ilmenite LiNbO3, Ga_Li, 1 in 8
functional: r2SCAN
substitution energy E_sub: 3.86 eV

hexagonal Ta2N [P-31m, no. 162], Se_N (site 2 of 2), 1 in 9
functional: HSE06
substitution energy E_sub: 5.43 eV